Ti₄C₃N in R3̄m, No. 166, neutral vacant Ti site (next to 3 C and 3 N), 32-atom supercell by PBE -> average outward breathing displacement of the defect's nearest neighbours 0.073 Å, largest displacement of a host atom 0.100 Å
In₃PAsSb in Cm, No. 8, neutral antisite Sb on the As sublattice, 36-atom supercell by PBEsol -> average outward breathing displacement of the defect's nearest neighbours 0.131 Å, largest displacement of a host atom 0.142 Å
Al₂Ti₅C₃ MAX phase, neutral vacant C site (site 1 of 2), 40-atom supercell by PBEsol -> average outward breathing displacement of the defect's nearest neighbours 0.062 Å, largest displacement of a host atom 0.064 Å
Al₅Mo in P1̄, No. 2, neutral vacant Al site (next to 9 Al and 3 Mo), 36-atom supercell by r2SCAN -> average outward breathing displacement of the defect's nearest neighbours -0.035 Å, largest displacement of a host atom 0.127 Å
LiAl5O8 in Pmna, neutral Al vacancy (site 3 of 3), 28-atom cell by PBEsol -> average outward breathing displacement of the defect's nearest neighbours 0.173 Å, largest displacement of a host atom 0.249 Å
Mo₂Nb₂Se₅Te₃ in Pm, No. 6, neutral vacant Se site (site 5 of 5), 24-atom supercell by PBE+D3(BJ) -> average outward breathing displacement of the defect's nearest neighbours 0.164 Å, largest displacement of a host atom 0.213 Å
magnesium dichloride (MgCl₂) in P4₂/mnm, No. 136, neutral vacant Cl site, -1% biaxial strain in the (001) plane, 24-atom supercell by PBE -> average outward breathing displacement of the defect's nearest neighbours -0.059 Å, largest displacement of a host atom 0.112 Å
Si₃GeO₈ in C2, No. 5, neutral antisite Ge on the Si sublattice (site 2 of 2), 24-atom supercell by PBE -> average outward breathing displacement of the defect's nearest neighbours 0.123 Å, largest displacement of a host atom 0.167 Å
Sn₃Ge₂Si₁₁ in Cm, No. 8, neutral antisite Sn on the Si sublattice (site 11 of 11), 48-atom supercell by PBE -> average outward breathing displacement of the defect's nearest neighbours 0.173 Å, largest displacement of a host atom 0.192 Å
CoC₂N₂S₂ in C2/m, No. 12, neutral vacant Co site, 28-atom supercell by rVV10 -> average outward breathing displacement of the defect's nearest neighbours 0.222 Å, largest displacement of a host atom 0.385 Å
Ti₂Zr₂HfN₅ in Cm, No. 8, neutral vacant Zr site (site 2 of 2), 30-atom supercell by r2SCAN -> average outward breathing displacement of the defect's nearest neighbours 0.071 Å, largest displacement of a host atom 0.212 Å
W₂S₃Te in P3m1, No. 156, neutral vacant W site (next to 3 S and 3 Te), 24-atom supercell by PBE+D3(BJ) -> average outward breathing displacement of the defect's nearest neighbours -0.047 Å, largest displacement of a host atom 0.260 Å
ZrHf3O8 in Pmmm, neutral Zr-on-Hf antisite (site 3 of 3), 24-atom cell by PBEsol -> average outward breathing displacement of the defect's nearest neighbours 0.014 Å, largest displacement of a host atom 0.016 Å
cubic germanium monotelluride, neutral antisite Te on the Ge sublattice, 32-atom supercell by PBEsol -> average outward breathing displacement of the defect's nearest neighbours 0.107 Å, largest displacement of a host atom 0.107 Å
alpha′-InAg₃, neutral vacant Ag site, 32-atom supercell by PBE -> average outward breathing displacement of the defect's nearest neighbours -0.043 Å, largest displacement of a host atom 0.104 Å
NbTaAsP in Imm2, No. 44, neutral vacant P site, 36-atom supercell by PBE -> average outward breathing displacement of the defect's nearest neighbours 0.017 Å, largest displacement of a host atom 0.058 Å
Sn₃SiGe₄ in Cm, No. 8, neutral vacant Sn site (site 2 of 3), 32-atom supercell by r2SCAN -> average outward breathing displacement of the defect's nearest neighbours -0.204 Å, largest displacement of a host atom 0.580 Å
Sn₃Hf₃N₈ in R3̄m, No. 166, neutral vacant N site (next to 2 Hf and 2 Sn), 28-atom supercell by PBEsol -> average outward breathing displacement of the defect's nearest neighbours 0.016 Å, largest displacement of a host atom 0.160 Å
niobium oxide diiodide (NbOI₂) in P1, No. 1, neutral vacant O site, 32-atom supercell by PBE+D3(BJ) -> average outward breathing displacement of the defect's nearest neighbours 0.198 Å, largest displacement of a host atom 0.277 Å
TaReS2Te2 in Imm2, neutral S vacancy (next to 2 Re and 1 Ta), 24-atom cell by r2SCAN -> average outward breathing displacement of the defect's nearest neighbours -0.047 Å, largest displacement of a host atom 0.153 Å
NbTi₃C₂ in Imm2, No. 44, neutral vacant Ti site (site 1 of 3), 24-atom supercell by r2SCAN -> average outward breathing displacement of the defect's nearest neighbours 0.038 Å, largest displacement of a host atom 0.106 Å
W2Mo2Se7Te in Pm, neutral Mo vacancy (next to 5 Se and 1 Te), 24-atom cell by rev-vdW-DF2 -> average outward breathing displacement of the defect's nearest neighbours -0.070 Å, largest displacement of a host atom 0.341 Å
Ga3Al2As5 in R3m, neutral Ga vacancy (site 3 of 3), 40-atom cell by PBEsol -> average outward breathing displacement of the defect's nearest neighbours -0.224 Å, largest displacement of a host atom 0.300 Å
TaTiSi₄ in F222, No. 22, neutral vacant Ti site, 48-atom supercell by r2SCAN (remark: doubtful: the result may have an error that comes from the set-up or the analysis) -> average outward breathing displacement of the defect's nearest neighbours -0.038 Å